Calculated properties

formula & symmetry & case & method & remark & result & measured \\
\hline
germania & I$\bar{4}$2d & - & AFQMC & - & cohesive energy 4.994 eV/atom & GeO2 (phase not stated): cohesive energy 340.9 kcal/mol (atomization energy per formula unit) \\
K$_{2}$H$_{2}$S & I4/mmm & - & DFT-HSE06 & - & calculated band gap 4.54 eV & - \\
Cu$_{2}$Ga$_{2}$Se$_{3}$S & C2 & at 3 GPa & DFT-HSE06 & without LO-TO splitting & top optical phonon 355 cm⁻¹ & - \\
3R-TaS2 & R3m & -1% uniaxial strain along [0001] & HSE06+D3(BJ) & - & lowest optical phonon at the zone centre (negative if imaginary) 249.7 cm⁻¹ & - \\